DFT results

DFT-PBEsol predicts that Co/Ti(0001) (single adatom, 1.5% biaxial compression) (remark: not checked against measurements; the program warned about an electronic state; functionals disagree on its spin) has a lowest-barrier direction's hop activation energy of 0.279 eV.
r²SCAN+rVV10 predicts that a single Na adatom on Cu(110) (remark: this method missed its lab check on barriers) has a lowest-barrier direction's hop activation energy of 0.046 eV, an activation energy for surface diffusion by hopping, second-lowest-barrier direction of 0.400 eV and an adatom–substrate atom exchange barrier of 0.784 eV.